Computed values

* NaCl-type ZnS with Mg substituting 8.33% of the cations, no applied stress, one SQS realization with cell contents Zn44Mg4S48: r2SCAN+rVV10 ECN of Zn 5.8, mean bond length of zinc atoms 2.519 Å, ECN of Mg 6.0, mean bond length of magnesium atoms 2.572 Å, ECN of S 5.8, mean bond length of sulfur atoms 2.523 Å
* the gas-phase dissociation Co(CO)(NO)(thf) → Co(CO)(NO) + THF, thf: tetrahydrofuran: PBE0-D3(BJ)//ωB97X-D3(BJ) (remark: not checked against measurements) dissociation energy at 0 K 1.01 eV
* 4H-SiC [P63mc], B on Si's site next to C on Si's site, 4H polytype, charge 0, C1 symmetry, local vibrational mode: the 3rd highest of 5 found about its light atoms, mostly of atoms other than the defect's C and B, in a phonon gap: RPBE at r2SCAN's lattice (remark: its lab check passed, but had no case like this; further local modes may be missing) harm. freq. 695 cm-1
* ordered Hf0.5Zr0.5O2 [P-1], interstitial Ta, atomically ordered alloy: r2SCAN distance between Ta and its nearest neighbor O in the 0 charge state 2.07 Å, distance between Ta and its nearest neighbor O in the -1 charge state 2.08 Å
* interstitial Mo in amorphous La2Si2O7, charge state 0, ground-state site in each structural model, averaged over models: DD-PBE0 on r2SCAN geometries (remark: not checked against measurements; a learned potential made the glass) solution energy (atomic Mo reference) -1.23 eV
* Cu_Ti in Ti5Si3(0001) (Si/Ti-terminated, site depth 3.8 Å): r2SCAN+rVV10 on rescaled rev-vdW-DF2 geometries (remark: the same calculation in rev-vdW-DF2 missed its lab check on pure metals; the slab may have a lower magnetic state) E_f(Cu_Ti) with respect to solid Cu and Ti 1.57 eV
* near-interface N vacancy in Al2SiO5/GaN(0001), 0.8 Å into the GaN from interface 2 (N-face (000-1) GaN against Al2SiO5), site bonded to 3 Ga + 1 Si: HSE06 (remark: one site in one model; one charge is only metastable; includes a wider rearrangement of the stack; this method missed its lab check; includes rebonding) ΔQ between the relaxed geometries of charge states +1 and -1 17.2 amu^½ Å
* amorphous gallium zinc oxide with an atomic Ga:Zn ratio of 2:1, O atom (bonded to 2 Ga and 1 Zn; 2.80 Å from the defect) at an O vacancy (charge +2; the missing O was bonded to 2 Ga and 1 Zn; nearest metals Ga at 1.8 Å, Zn at 2.3 Å, Ga at 2.4 Å, Ga at 3.1 Å and Ga at 3.1 Å): HSE06 on r2SCAN geometries (remark: such values missed their lab check; a learned potential made the glass) ¹⁷O quadrupole coupling constant (C_Q) 6.36 MHz
* wurtzite AlN with Zn on 8.33% of the cation sites and Zr on 8.33% of the cation sites, (0001) film at 0% biaxial strain, one quasi-random Al40Zn4Zr4N48 cell, uniform polarization reversal through the layered hexagonal structure: HSE06 on r2SCAN+rVV10 geometries (remark: not checked against measurements) activation barrier for ferroelectric switching 353.6 meV per formula unit
* Si0.5Ge0.5(100)-(2×1), with one H on each dimer atom, then modified (added O: 13.1 per nm²), recoil ejection of H from the surface, kick along the outward normal to the H atom, which has 1 H-O bond to the surface and is outermost, 1.22 nm² cell at 0 K: r2SCAN molecular dynamics (remark: not checked against measurements) threshold energy for recoil ejection 6.64 eV, ratio of threshold recoil energy to frozen-atom removal energy 1.27
* clean β2(2×4) reconstruction of InAs(001), reaction Ga(C2H5)3(g) → Ga(C2H5)2* + C2H5* (dissociative adsorption; Ga(C2H5)2 goes to the As atom and C2H5 to the In atom) at a threefold atom at the trench's edge and the dimer atom that it bears (bare In and bare As), periodic surface cell, 2.96 nm²: HSE06-D3(BJ)//r2SCAN+rVV10 (remark: not checked against measurements) adsorption energy of the reactant before it reacts (negative values mean binding) -1.19 eV, energy of the product relative to the separated reactants -1.65 eV
* hexagonal La2O3, interstitial H paired with N at the O position, charge -1, spin 1/2, on the O site with 6 La at a mean 2.73 Å, about C3v symmetry, nucleus: O with 4 La at 2.30 to 2.42 Å and 1 H at 2.64 Å, 2.64 Å from the atom with the most spin, mean of 3 alike: PBEsol on HSE06 geometries (remark: this charge is never the stable one) ¹⁷O isotropic hyperfine coupling constant -0.57 MHz, electron–nuclear dipolar coupling constant T for ¹⁷O (A∥ = A_iso + 2T) -3.01 MHz, nuclear quadrupole coupling constant of ¹⁷O 0.85 MHz, spin density integrated over the atom's Voronoi cell 0.039 electrons
* Mn-substituted 3C-SiC (F-43m) at a doping level of 1.5×10²¹ atoms/cm³ (3.12% of C lattice positions), neutral dopants repeated periodically, r2SCAN lattice constants of the undoped host, site symmetry m (C_s), SOC neglected: TASK on r2SCAN geometries (remark: not checked against measurements; another form is close in energy, and other methods may prefer it) doping-induced valence band edge shift (aligned at the host cores) -0.183 eV, Bloch character retained by the valence band edge 61 %, Mn contribution to the valence band maximum 18 %, valence-band-edge spin splitting ΔE_v (minority − majority) -0.277 eV, ΔE_CBM (doped minus undoped, host cores aligned) 0.240 eV, spectral weight retained by the conduction band edge 66 %
* short-circuited Ir(001)/KNbO3(001)/Ir(001) capacitor with a tetragonal P4mm film, 16 cation planes thick, ending in NbO2 below and KO above, fcc Ir strained to fit the film, abrupt single-domain model, polarized toward the top interface: PBEsol on r2SCAN+rVV10 geometries (remark: not checked against measurements; sensitive to the k-mesh; a band edge is near the Fermi level in r2SCAN+rVV10, so carriers may spill into the film) electric field in the film perpendicular to the interfaces (positive in the polarisation direction) -0.8 MV/cm
* SrTiO3 in the amorphous state, reaction Sr-O + H2 → Sr-H + H-O of one molecule with one Sr-O bond, at one 2.54 Å bond picked for a low transition state, with the attacked Sr bonded to 7 O, and the leaving O to 1 Ti and 3 Sr at angles of 100°, 104° and 146° to the bond, before the molecule comes: r2SCAN+rVV10 (remark: a learned potential made the glass) attacked-Sr Bader charge 1.62 e, Bader charge q(O) of the leaving atom -1.28 e
* adsorbed H atom on the mixed Co–Si termination of CoSi(100) in the presence of preadsorbed I (6.0 atoms nm⁻²), cell cross-section 1.17 nm^2: rev-vdW-DF2 (remark: this method missed its lab check on clean surfaces) energy of formation from H2(g) -0.15 eV, change in adsorption energy relative to the clean surface (positive = weaker binding) 0.07 eV
* the reaction Hf(NH2)CpCl2* → Hf(NH2)CpCl* + Cl* on Hf/N-terminated HfN(100): harmonic transition-state theory on optB88-vdW//rev-vdW-DF2 (remark: the same calculation in rev-vdW-DF2 missed its lab check on barriers; a lower minimum than the products' lies just after the saddle) log10 of the site-normalized backward rate constant in s⁻¹ at unit coverages, 300 °C 9.6
* hexagonal GaN, Ga vacancy defect paired with Sn at the Ga position, charge 0, spin 1, about Cs symmetry, nucleus: Ga with 4 N at 1.93 to 1.95 Å, 1.93 Å from the atom with the most spin, mean of 2 alike: HSE06 ⁶⁹Ga nuclear quadrupole coupling eQV_zz/h 11.1 MHz, EFG asymmetry (V_xx − V_yy)/V_zz 0.24, spin density integrated over the atom's Voronoi cell -0.004 electrons, s contribution to the site's PAW-sphere spin magnetisation -0.006 electrons, integrated p spin density inside the atomic PAW sphere -0.011 electrons, integrated d spin density inside the atomic PAW sphere 0.009 electrons
* thermal ALD of Ni on Ni(111) from Ni(CH2CHCH2)Cp, then O2, then CH3OH, doses: 10 Pa for 2 s then 100 Pa for 10 s then 100 Pa for 10 s, with 5 s purges: a mean-field microkinetic model on rev-vdW-DF2 (worse than guessing on published processes) (remark: this model missed its lab check; may miss an oxide, with no Hubbard U; the model has no sink for the precursor's carbon, so any that stays limits growth; saturation is unsure, as dense layers rebuild the surface; self-limited growth) net Ni growth per cycle at 200 °C 0.27 atoms/nm², net Ni growth per cycle at 300 °C 2.3 atoms/nm², net Ni growth per cycle at 400 °C 1.9 atoms/nm²
* F-transfer step from adsorbed AlF2 to the Pt(111) surface, AlF2* → AlF* + F*: rev-vdW-DF2 stretched Al-F bond length in the TS geometry (bond breaking) 4.25 Å, TS imaginary mode frequency with a frozen slab (absolute value) 44 cm-1, net charge on the adsorbate at the saddle point (Bader partitioning) 0.78 e, zero-point energy correction to the forward activation energy -0.02 eV
* Ru(0001) slab with H adatoms in threefold fcc sites at full monolayer coverage, Mo atom (in C12H31MoN4, which has no bond to the surface; bonded to 4 N) of reacted Mo(NtBu)2(NMe2)2 (turned into C12H31MoN4 (with H from the slab, with no bond to the surface)), surface coverage 0.63 nm⁻²: r2SCAN ΔSCF on r2SCAN+rVV10 geometries (remark: its lab check passed, but had no case like this; its calibration, in a metal, may not carry over; other products may be lower; a charge-transfer final state, so the main line may lie higher; less sure for a transition metal in a compound) Mo 3d5/2 BE (vs. E_F, one-point calibration to experiment) 230.38 eV
* *CH3C(CH)(CH3)NH2 + *O → *CH3C(C)(CH3)NH2 + *OH on W(110): optB88-vdW//rev-vdW-DF2 (remark: not checked against measurements) ΔE_rxn (species adsorbed separately) 0.58 eV
* gas-phase dissociative electron attachment e⁻ + TiH(iPr)3 → TiH(iPr)2 + iPr⁻: r2SCAN-D4//ωB97X-D3(BJ) (remark: not checked against measurements) thermochemical onset at 0 K 2.65 eV
* Si–O bond cleavage in SiF3-OAl(OH)2(H2O) (aluminum silicate cluster model) by HF in aqueous solution, explicit solvation by 3 further H2O, 1 mol dm⁻³ etchant, by an associative mechanism: B3LYP-D4/C-PCM (remark: this method missed its lab check; the metal has fewer neighbors than in many solids, so may react far more easily than its film; the metal may hold too few waters; forms with a further bridge, which can be much lower, were left out) free energy rise between the two structures that determine the ωB97M-V barrier (25 °C) 40.2 kJ mol⁻¹
* amorphous gallium zinc oxide with an atomic Ga:Zn ratio of 1:5, O atom (neighbours Zn at 1.96 Å (which has 4 O), Zn at 1.97 Å (4 O), Zn at 1.97 Å (4 O), Zn at 2.00 Å (4 O)), defect-free melt-quenched model 7, after rearrangement to a lower-energy configuration, 1 eV broadening, energies calibrated against the measured peak of ZnO: r2SCAN with half a core hole (remark: not checked against measurements; a learned potential made the glass) O K-edge XAS peak cross-section (1st of 3 peaks) 0.99 Mb, O K-edge XAS peak cross-section (peak 2 of 3) 1.15 Mb, σ_peak (O K-edge XAS, peak 3 of 3) 0.74 Mb
* hydroxylated α-cristobalite SiO2(101) (single silanols, 4.9 OH/nm²), O atom (in Cl2HOV; bonded to H and V; accepting an H bond from O) of the adsorbed product of the step O-VCl3* + H2O + H2O → O-VCl2(OH)* + HCl + H2O (earlier: VCl4 binds at O-H and loses Cl as HCl), surface coverage 0.61 nm⁻²: PBEsol ΔSCF on r2SCAN+rVV10 geometries (remark: its lab check passed, but had no case like this; the product may have lower forms) E_B(O 1s) (adsorbate-free surface E_vac = 0, calibrated to one experimental line) 537.92 eV, O 1s relative binding energy (substrate line set to zero) -0.02 eV
* a parallel bilayer of MgCl2 in AbC AbC stacking, sites lettered from the bottom, anions in capitals: HSE06 on r2SCAN+rVV10 geometries (remark: not checked against measurements) valence band maximum with respect to the top-side vacuum level, at 0.21 of the Γ→K distance -9.137 eV, projected weight of the highest-energy valence band state on layer 1 from the bottom 50 %, projected weight of the highest-energy valence band state on layer 2 from the bottom 50 %
* ordered In0.5Al0.5P [P-4m2], interstitial As: r2SCAN with HSE06 band edges (remark: a lower state may be missing; a further charge may be stable) lowest stable charge state -1 e
* NiSi (nickel silicide) [Pnma], random substitution of nickel by tungsten, concentration 6% on the nickel sublattice, 3.1 per 100 sites overall: PBEsol shortest W–W distance 2.60 Å, shortest W–Ni distance 2.62 Å, shortest W–Si distance 2.36 Å, shortest Ni–Ni distance 2.51 Å, shortest Ni–Si distance 2.20 Å, shortest Si–Si distance 2.42 Å
* the reaction Ir(acac)(CO)2* → Ir(acac)(CO)* + CO* on Ir(111) precovered with 2.5 acac per nm², 1.61 nm² cell, acac: acetylacetonate: RPBE//rev-vdW-DF2 (remark: the top lies below the separated reactants or products) transition-state energy referenced to the vapor-phase reactant 1.46 eV, difference in gas-referenced transition-state energy between the covered and clean surfaces (covered − clean) 1.64 eV
* gaseous SiF3(hmds), name: (bis(trimethylsilyl)amino)trifluorosilane: ωB97X-D3(BJ) E_ZPE 6.582 eV
* AlN(10-10) fully covered with Al–OH and N–H groups (one adsorbate per top-layer Al or N), band of the bend of OH bonded to Al (2 modes per cell) at the reacting site after the step O-H* + HfCl4 → O-HfCl3* + HCl, supercell cross-section 0.9 nm²: HSE06-D3(BJ) (remark: the product may have lower forms) intensity-weighted mean harmonic frequency 705 cm-1